Task: estimate the hybrid DFT (HSE06) result for the (010) face of monoclinic In3BiSe [P21/m, #11] (8.9 Å thick layer).
Answer: IP 4.5 eV

Q: What does r2SCAN+rVV10 give for Co on the Ru site in hexagonal RuIr3 [P63/mmc, #194] (substituted fraction x = 1/6)?
A: The substitution energy is 0.0 eV.

Q: What does DFT (r2SCAN) give for a neutral Pd vacancy (site 2 of 2) in rhombohedral PtPd4Se8 [R-3m, #166] (52-atom cell, μi = μi(pure element))?
A: The E_f is 2.8 eV.

Task: estimate the hybrid DFT (HSE06) result for a (100)-oriented film of Y3Sc7 (thickness ≈ 8 Å, indexed as {110} in the underlying cubic cell, Ti substituted for the outermost Sc) (remark: doubtful).
Answer: workfunction 3.1 eV

Task: estimate the DFT (PBEsol) result for trigonal Ru4RhNi [P3m1, #156].
Answer: atomic volume 13 Å³/atom

Task: estimate the DFT (PBEsol) result for the (100) face of orthorhombic Hf3RhCo2 [Cmmm, #65] (6.7 Å thick layer).
Answer: surface energy 1.8 J m-2

Task: estimate the DFT (PBEsol) result for rhombohedral IrCo2AgAl4 [R-3m, #166] (remark: without LO-TO splitting).
Answer: highest optical phonon frequency at Γ 339 cm-1

Task: estimate the DFT (r2SCAN) result for Ga substituting for Ge (site 2 of 2) in BeZnGe2N4 [I-4] (1 in 10).
Answer: substitution energy 1.2 eV